First-principles data

Q: What does DFT (r2SCAN) give for the (001) surface of Hf5Bi4 in I4/m (3.8 Å film)?
A: The N(E) within ~0.2 eV of E_F is 1.178 states/eV per atom.